DFT results

amorphous Ag17Se83 by r2SCAN with HSE06's shift (remark: a learned potential made the glass) → n at 1550 nm 3.621
a-Sn–Hf–In–Ga–O (10.4 at.% Sn, 9.7 at.% Hf, 8.6 at.% In, 7.2 at.% Ga and 64 at.% O) by r2SCAN with HSE06's shift (remark: a learned potential made the glass) → theoretical E_Tauc 3.19 eV, n at 633 nm 2.038
a-GeSbSeS (atomic ratio Ge:Sb:Se:S = 12:27:12:49) by r2SCAN+rVV10 (remark: a learned potential made the glass) → density 3.894 g/cm3, Young modulus 18.3 GPa, mean coordination number ⟨r⟩ 2.54, average bond length 2.433 Å, energy of formation from the elements -0.227 eV/atom
a-AsSe (atomic ratio As:Se = 16:84) by hybrid DFT (HSE06) (remark: a learned potential made the glass) → theoretical E_g (without band tails) 2.10 eV
Co₈YB metallic glass by DFT (r2SCAN) (remark: a learned potential made the glass) → density 7.841 g/cm3, mean coordination number ⟨r⟩ 12.0, average bond length 2.554 Å, energy of formation from the elements 0.0197 eV/atom
a-In–Zn–Sn–W–O (19.3 at.% In, 8.7 at.% Zn, 4.9 at.% Sn, 4.9 at.% W and 62.2 at.% O) by r2SCAN+rVV10 (remark: a learned potential made the glass) → density 6.769 g/cm3, Young modulus 103 GPa, average cation coordination 5.40, average bond length 2.077 Å, energy of formation from the elements -1.84 eV/atom
amorphous As24Si13Ge6Se57 by r2SCAN+D3 (remark: a learned potential made the glass) → form. energy -0.192 eV/atom
a-Hf–La–Si–Ta–O (13 at.% Hf, 9.2 at.% La, 7.5 at.% Si, 4.4 at.% Ta and 65.9 at.% O) by r2SCAN+rVV10 (remark: a learned potential made the glass) → density 6.755 g/cm3, Young modulus 94.6 GPa, average cation coordination 5.97, average bond length 2.153 Å, energy of formation from the elements -3.49 eV/atom
amorphous Si82Ge10Ca8 oxide by r2SCAN with HSE06's shift (remark: a learned potential made the glass) → theoretical E_Tauc 6.31 eV, n at 633 nm 1.502
a-Nb–Zr–Al–Ta–O (13.4 at.% Nb, 12.8 at.% Zr, 2.8 at.% Al, 2.2 at.% Ta and 68.8 at.% O) by r2SCAN with HSE06's shift (remark: a learned potential made the glass) → theoretical E_Tauc 4.35 eV, n at 633 nm 2.157
a-Sn–In–Si–Ga–O (13.5 at.% Sn, 10.3 at.% In, 9.6 at.% Si, 2.1 at.% Ga and 64.6 at.% O) by r2SCAN+rVV10 (remark: a learned potential made the glass) → density 5.411 g/cm3, Young modulus 99.6 GPa, average cation coordination 5.23, average bond length 1.998 Å, energy of formation from the elements -2.08 eV/atom
a-Ta–Y–O (18.3 at.% Ta, 14.4 at.% Y and 67.3 at.% O) by r2SCAN+rVV10 (remark: a learned potential made the glass) → density 7.054 g/cm3, Young modulus 104 GPa, average cation coordination 6.34, average bond length 2.144 Å, energy of formation from the elements -3.41 eV/atom
amorphous Ge50Se38Te12 by r2SCAN with HSE06's shift (remark: a learned potential made the glass; this method failed a lab check: Tauc gap, between like materials) → theoretical E_Tauc 0.630 eV
a-GeAsPSe (atomic ratio Ge:As:P:Se = 22:26:14:38) by DFT (r2SCAN) (remark: a learned potential made the glass) → ε_s 12.8
a-Ta–Bi–Te–O (11.6 at.% Ta, 4.5 at.% Bi, 16.1 at.% Te and 67.8 at.% O) by r2SCAN with HSE06's shift (remark: a learned potential made the glass) → theoretical E_Tauc 3.86 eV, n at 633 nm 2.213
a-Ti–Al–La–O (22.4 at.% Ti, 8.5 at.% Al, 4.6 at.% La and 64.5 at.% O) by DFT (r2SCAN) (remark: a learned potential made the glass) → ε_s 24.3